Simulation summary

Crystal; Symmetry; System; Method; Remark; Result
BaTlSb; P63mc; (10-10) surface, 12.6 Å film; HISS+SOC; -; E_vac − E_CBM 2.8 eV
titanium(II) sulfide; P63/mmc; Cu replacing Ti (Cu_Ti), 1 in 18; r2SCAN+SOC; doubtful: it includes the strain energy of another functional's geometry; substitution energy 2.6 eV
Ta3W2Ru; P4/mmm; (110) surface, 9.0 Å film; vdW-DF2; -; density of states within about 0.2 eV of the Fermi energy 0.827 states/eV per atom
Sc8C2Bi3Pb; Amm2; -; DFT (r2SCAN); -; "crystallographic density Dx 6.620 g/cm³; average nearest-neighbor distance ⟨dNN⟩ 2.482 Å; lattice parameter a 6.372 Å; lattice parameter b 6.372 Å; c 15.05 Å; average bond length from Pb to its 9 closest atoms 3.151 Å"
CaGaBSnO6; R3; -; DFT (r2SCAN); doubtful; direction-averaged hole mass mh (harmonic mean) 1.381 mₑ
KVS2O8; C2/m; -; r2SCAN-L; -; maximum site-projected spin moment 1.832 μ_B
La3Ta2N6; I4/mmm; (101) slab, 4.0 Å film; r2SCAN+SOC; -; work function 2.5 eV
irarsite (IrAsS); P213; -; DFT (PBEsol); -; V/N 16 Å^3/atom
VCoNi2Si5; Imm2; (100) slab, 5.7 Å film; r2SCAN+rVV10; -; work function 4.9 eV
CaPt3B; Pm; neutral B-on-Pt antisite (B_Pt) (12-fold site), 30-atom cell; DFT (r2SCAN); doubtful: the result may have an error that comes from the set-up or the analysis; avg. 1NN radial relaxation around the defect (+ outward, − inward) -0.531 Å
barium nickel trioxide; P63mc; Cr replacing Ni (Cr_Ni), 1 in 6; DFT (PBEsol); -; "calculated largest eigenvalue gap in the neighborhood of the Fermi level 0.657 eV; calculated gap between the highest occupied and lowest unoccupied levels 0.243 eV"
Al2SSe2; Imm2; -; DFT-LDA; -; direction-averaged hole mass mh (harmonic mean) 1.213 mₑ